RaCaScSbO6 [F-43m] / HSE06 (remark: doubtful: the cell and its end members may not have kept one structure) / alloy formation enthalpy from the Fm-3m parent compounds Ra2ScSbO6 and Ca2ScSbO6 22.64 meV/atom